{"formula": "Ag2GeTe3", "sg": "Imm2", "xc": "PBEsol", "E_form [eV atom⁻¹]": -0.02}
{"formula": "AgAuRhY", "sg": "Pmmm", "xc": "optB88-vdW", "E_form [eV atom⁻¹]": -0.60}
{"formula": "ordered Sn0.5Ge0.5O2", "sg": "Pmmm", "xc": "PBEsol", "E_form [eV atom⁻¹]": -1.66}
{"formula": "Ca2Cu3", "sg": "Immm", "xc": "BEEF-vdW", "remark": "doubtful: it includes the strain energy of another functional's geometry", "E_form [eV atom⁻¹]": -0.14}
{"formula": "AgHg2InTe4", "sg": "I-42m", "xc": "PBEsol", "E_form [eV atom⁻¹]": -0.18}
{"formula": "AgCsF5", "sg": "C2/m", "xc": "PBEsol", "E_form [eV atom⁻¹]": -1.55}
{"formula": "ordered PtCd0.5Zn0.5", "sg": "Pmmm", "xc": "HSE06", "E_form [eV atom⁻¹]": -0.57}
{"formula": "CoKTe2", "sg": "R3m", "xc": "PET-OMat-S (machine-learned potential)", "E_form [eV atom⁻¹]": -0.42}
{"formula": "AlN3Sc2", "sg": "C2/m", "xc": "r2SCAN+D3(BJ)-ATM", "E_form [eV atom⁻¹]": -1.91}
{"formula": "Cu2Te4V", "sg": "P-42m", "xc": "r2SCAN+D3(BJ)", "E_form [eV atom⁻¹]": -0.16}
{"formula": "H2O2SSc2Se", "sg": "Pm", "xc": "SevenNet-0 (machine-learned potential)", "E_form [eV atom⁻¹]": -1.94}
{"formula": "Pb2Rb2S3", "sg": "C2/m", "xc": "PET-MAD-S 1.6+D3(BJ) (machine-learned potential)", "E_form [eV atom⁻¹]": -0.99}
{"formula": "AgCu2Mg3", "sg": "P4/mmm", "xc": "optB88-vdW", "E_form [eV atom⁻¹]": -0.18}
{"formula": "Ta5NbAs2P4", "sg": "P1", "xc": "LDA", "remark": "doubtful: it includes the strain energy of another functional's geometry", "E_form [eV atom⁻¹]": -0.88}
{"formula": "AlBa2BrO3", "sg": "P4/nmm", "xc": "MACE-MPA-0+D3(BJ) (machine-learned potential)", "E_form [eV atom⁻¹]": -2.87}
{"formula": "ordered Ta0.75Nb0.25W", "sg": "P4/mmm", "xc": "vdW-DF3-opt1", "E_form [eV atom⁻¹]": -0.10}